{"formula": "bare Ru(0001) versus hydroxylated monoclinic ZrO2(-111), with 4.5 bridging OH per nm²", "case": "initial uptake of tricarbonyl(trimethylenemethane)ruthenium after the inhibitor bis(dimethylamino)dimethylsilane (100 Pa; a layer with a one-molecule gap in each cell wherever it stays), precursor at 10 Pa", "xc": "transition-state theory on rev-vdW-DF2//r2SCAN+rVV10 (no better than guessing on published processes)", "remark": "this method missed its lab check on sticking probabilities; first steps on ideal surfaces, not a film's selectivity; the limits are for a further step that takes 1 s or no time; this approach missed its lab check on selectivity; uptake on Ru(0001) may be too high; uptake on ZrO2 is rough", "lower bound on the uptake rate on Ru(0001) relative to that on ZrO₂ at 150 °C, as log10": 11.0, "upper limit of log10 of the uptake rate on Ru(0001) over that on ZrO₂ at 150 °C": 14.4}